{"formula": "AmOBr", "case": "sheet", "xc": "HSE06", "remark": "doubtful", "conduction band minimum below the vacuum level [eV]": 4.39}
{"formula": "Ti5Ga6", "sg": "Cmmm", "xc": "PBEsol", "DOS near EF (about ±0.4 eV) [states/eV per atom]": 0.669}
{"formula": "alpha-rhombohedral B", "case": "uniaxial strain ε = +0.8% along [11-20]", "xc": "vdW-DF-C09", "calculated Eg (direct) [eV]": 1.883, "experimental value": "B (amorphous): smallest direct gap = 2.08 eV (298 K, onset of direct absorption, tentative assignment, 0.37 um film, optical absorption)"}
{"formula": "BaVO2H", "sg": "#123", "xc": "MACE-MPA-0 (machine-learned potential)", "volume per atom [A^3/atom]": 13.2}
{"formula": "CClN", "sg": "#44", "xc": "EV93", "electron effective mass [m₀]": 1.26}
{"formula": "GaB5N3As3", "sg": "Cm", "xc": "PET-OMAD-S (machine-learned potential)", "lowest zone-center optical phonon frequency (negative if imaginary) [cm^-1]": 51.42}
{"formula": "PbHg2Te3", "sg": "#164", "case": "pressurized to 3 GPa", "xc": "revTPSS", "volume per atom [A^3/atom]": 28.1}
{"formula": "GaAl2P2As", "sg": "#156", "xc": "B3PW91", "calculated energy band gap [eV]": 2.40}
{"formula": "MgAgInTe3", "sg": "#8", "xc": "HSE06", "calculated energy band gap [eV]": 1.21}
{"formula": "Zr2TiCu3", "sg": "#123", "xc": "LDA", "magnetization M [μB per atom]": 0.00}
{"formula": "Ti3GaC", "sg": "#221", "case": "(001) in-plane biaxial strain of -1.5%", "xc": "r2SCAN", "DOS near EF (about ±0.2 eV) [states/eV per atom]": 0.571, "ΔE vs. the undeformed cell [meV per atom]": 8.046, "mean in-plane stress σ∥ (positive = tensile) [GPa]": -6.253}
{"formula": "FePd4Au", "sg": "#47", "case": "parallel spins", "xc": "HISS", "calculated energy band gap [eV]": 0.00}
{"formula": "YBiO4", "sg": "#141", "case": "(001) in-plane biaxial strain of -0.8%", "xc": "r2SCAN", "ε⊥ (normal to the (001) plane) [%]": 0.518}
{"formula": "HfPtVS6", "sg": "#149", "xc": "r²SCAN+rVV10", "DOS near EF (about ±0.2 eV) [states/eV per atom]": 0.261, "spin polarisation near the Fermi level [%]": 99.76, "largest local spin magnetic moment μ_spin [Bohr magnetons]": 1.244}
{"formula": "W3S2Se4", "sg": "P3m1", "xc": "GFN1-xTB (tight binding)", "remark": "doubtful: it relaxed to a cell whose proportions differ from the given one's by over 8%", "volume per atom [A^3/atom]": 18.7}
{"formula": "CaIn2SiO6", "sg": "#9", "xc": "SevenNet-l3i5 (machine-learned potential)", "heat of formation [eV/atom]": -2.16}
{"formula": "Fe", "sg": "#225", "xc": "r²SCAN-L", "remark": "doubtful: the cell isn't fully relaxed", "DOS near EF (about ±0.2 eV) [states/eV per atom]": 1.271, "Fermi velocity averaged over the Fermi surface [10⁵ m/s]": 2.783, "spin polarisation near the Fermi level [%]": -35.41, "largest local spin magnetic moment μ_spin [Bohr magnetons]": 2.468, "experimental value": "Fe (γ (fcc)): ordered moment = 0.7 μB (for Fe, precipitates in fcc copper, 1.5-4.6 K, neutron diffraction)"}
{"formula": "Hf2FeIr2NiAl2", "sg": "#115", "xc": "PBEsol", "magnetization M [μB per atom]": 0.02}
{"formula": "EuCu2Al", "sg": "R-3m", "xc": "HSE12s", "lowest zone-center optical phonon frequency (negative if imaginary) [cm^-1]": 64.07}
{"formula": "Rh5Ni3", "sg": "I-4m2", "xc": "PBEsol", "DOS near EF (about ±0.2 eV) [states/eV per atom]": 1.583, "spin polarisation near the Fermi level [%]": -3.57, "largest local spin magnetic moment μ_spin [Bohr magnetons]": 0.655}
{"formula": "Sc2Te3", "sg": "Fddd", "xc": "MGGAC", "calculated Eg (direct) [eV]": 0.411}
{"formula": "CdZrN2", "sg": "#141", "case": "uniaxial strain ε = +0.5% along [001]", "xc": "r2SCAN", "ΔE vs. the undeformed cell [meV per atom]": 0.086, "longitudinal stress in uniaxial tension (+) or compression (−) [GPa]": 0.589}
{"formula": "Mg8S5Se2Te", "sg": "P3m1", "xc": "HSE06", "calculated Eg (direct) [eV]": 2.039}
{"formula": "CrTe2", "sg": "C2/m", "case": "spins 120° spiral", "xc": "HSE06", "calculated energy band gap [eV]": 0.00}
{"formula": "MnTaMoIr", "sg": "#216", "xc": "r²SCAN+SOC", "remark": "doubtful", "magnetization M [μB per atom]": 0.77}
{"formula": "Sr4AuAg3", "sg": "Pmm2", "xc": "HSE06", "heat of formation [eV/atom]": -0.39}
{"formula": "CaPb2S3", "sg": "#139", "xc": "r2SCAN", "volume per atom [A^3/atom]": 25.7}
{"formula": "EuRe4Ge2", "sg": "#58", "xc": "PBE+U", "largest local spin magnetic moment μ_spin [Bohr magnetons]": 6.660}
{"formula": "palmierite-type Ba3Nb2O8", "case": "(0001) in-plane biaxial strain of +0.5%", "xc": "PET-OMat-S+D3(BJ) (machine-learned potential)", "ΔE vs. the undeformed cell [meV per atom]": 0.257, "mean in-plane stress σ∥ (positive = tensile) [GPa]": 0.454}
{"formula": "TmMn2Sn2", "sg": "I4/mmm", "xc": "PBEsol+U+SOC", "magnetization M [μB per atom]": 1.19}
{"formula": "AgAl3P2Se2", "sg": "#115", "case": "constrained to the AgAl3As2Se2 lattice", "xc": "HSE06", "calculated Eg (direct) [eV]": 2.312}
{"formula": "SrTiH4", "sg": "R-3m", "case": "at 6 GPa", "xc": "HSE06", "lowest zone-center optical phonon frequency (negative if imaginary) [cm^-1]": 137.2}